Computed values

HSE06 hybrid DFT run on Cu2CdSiSeS3 (001) [Cm], top layer a half-occupied layer of Cu, then SeS, from the bulk band edges finished: VBM depth below vacuum = 5.42 eV
r2SCAN meta-GGA run on Ti6ZnBi (111) [Pm-3], top layer a half-occupied layer of Zn, then 3 Ti finished: surface formation energy = 1.59 J/m2
r²SCAN with HSE06 band edges run on Sr3InRhO6 [R-3c], Sn substituting for In, in the growth limit that most favours this defect finished: defect formation energy of the +1 charge state for EF at the valence band edge = -1.19 eV, defect formation energy of the 0 charge state for EF at the valence band edge = 1.10 eV, defect formation energy of the -1 charge state for EF at the valence band edge = 4.13 eV
HSE06 hybrid DFT run on Sr3WO6 (tristrontium tungstate) [R-3], Sr interstitial (remark: further charges may be stable) finished: (2+/+) CTL above the VBM = 3.77 eV, (2+/+) CTL below the CBM = 0.96 eV
r2SCAN meta-GGA run on zinc-blende SiGe [F-43m], B on Si's site next to B on Si's site, an ordered alloy (remark: B_Si–B_Si(-2) can rearrange into a lower defect; B_Si(-1) can rearrange into a lower defect) finished: binding energy of the complex (B_Si′ + B_Si′ ⇌ (B_Si–B_Si)′′, isolated defects minus complex) = -0.38 eV
r²SCAN+rVV10 with HSE06 band edges run on 2H-tungsten diselenide, H in an interstitial position finished: unpaired electron number in the q = +1 state = 0.00, unpaired electron number in the q = 0 state = 1, unpaired electron number in the q = -1 state = 0.00
r²SCAN with HSE06 band edges run on PdP2 (palladium diphosphide) [C2/c], As substituting for P, in the growth limit that most favours this defect finished: ΔHf (EF = E_VBM + Eg/2) = 0.16 eV
r²SCAN with HSE06 band edges run on Ag2ZnIn2S5 [Cm], Zn on the In site, crystallographic site 2a located at 0.81, 0, 0.8 finished: (0/−) CTL above the VBM = 0.11 eV, (0/−) CTL below the CBM = 1.13 eV
DD-RSH-CAM run on Rb2AgNbS4 [Fddd], Nb vacancy defect (remark: further charges may be stable) finished: (+/−) CTL above the VBM = 2.52 eV, (+/−) CTL below the CBM = 1.70 eV
r²SCAN with HSE06 band edges run on La3ONS2 [C2/m], O vacancy defect (remark: further charges may be stable) finished: unpaired electron number in the q = +2 state = 0.00, unpaired electron number in the q = +1 state = 1
r2SCAN meta-GGA run on B2AsP [P-4m2], (001) surface, ending in half a plane of As over B, from the bulk band edges finished: VBM depth below vacuum = 5.53 eV
HSE06 hybrid DFT run on Na6MgS4 [P63mc], Mg interstitial (remark: further charges may be stable) finished: (2+/0) CTL above the VBM = 3.25 eV, (2+/0) CTL below the CBM = 0.31 eV